{"formula": "(010)-oriented TaCuRb2Se4 surface", "sg": "Fddd", "case": "17.3 Å thick", "xc": "HISS", "electron affinity [eV]": 2.76}
{"formula": "TiTa3C3Si", "sg": "Cm", "xc": "DFT-PBEsol", "average DOS within approximately ±0.2 eV of the Fermi level [states/eV per atom]": 0.342, "shear modulus (VRH average) [GPa]": 101.2, "Young's modulus E in the Hill approximation [GPa]": 252.8, "VRH Poisson's ratio": 0.249, "longitudinal acoustic velocity (polycrystalline average) [km s⁻¹]": 5.338, "isotropic aggregate VS [km s⁻¹]": 3.085}